With r2SCAN meta-GGA, we obtain for a Si dangling bond back-bonded to three C atoms near the SiO<sub>2</sub>/4H-SiC(1-100) interface (0.3 Å into the 4H-SiC from interface 2, total charge 0, reaction: Si• + H2 → Si-H + H) (remark: one path at one site in one model; a doubtful saddle; no saddle lies above both ends; the same calculation in HSE06 missed its lab check) an energy of the transition state relative to the neutral dangling bond alone and H2 in the gas of 0.87 eV. With r2SCAN+rVV10, we obtain for a Si dangling bond (backed by three Si, a centre of the Pb family) near the interface of Si(110) topped by SiO<sub>2</sub> and then HfO<sub>2</sub> (0.7 Å into the Si from interface 1, the upper (110) face of Si against SiO2, total charge 0, reaction: Si• + H2 → Si-H + H) (remark: one path at one site in one model; a doubtful saddle; no saddle lies above both ends; the same calculation in HSE06 missed its lab check) an energy of the transition state relative to the neutral dangling bond alone and H2 in the gas of 1.09 eV. With r2SCAN+rVV10, we obtain for a near-interface N-Ga3 dangling bond for Al<sub>2</sub>O<sub>3</sub> on GaN(0001) (1.1 Å into the GaN from interface 2, the N face, (000-1), of GaN against Al2O3, total charge 0, reaction: among the atoms of N• + H2, a step that breaks N-H and forms N-H) (remark: one path at one site in one model; a more direct path may be much lower; not checked against measurements) an energy of the transition state relative to the neutral dangling bond alone and H2 in the gas of 0.68 eV. With LC-ωPBE, we obtain for an N DB with three Ga back bonds near the SiO<sub>2</sub>/GaN interfaces on the polar faces (0.9 Å into the GaN from interface 2, the N face, (000-1), of GaN against SiO2, total charge 0, reaction: N• + H2 → N-H + H) (remark: one path at one site in one model; a higher saddle may be missing; not checked against measurements) an energy of the transition state relative to the neutral dangling bond alone and H2 in the gas of 1.16 eV.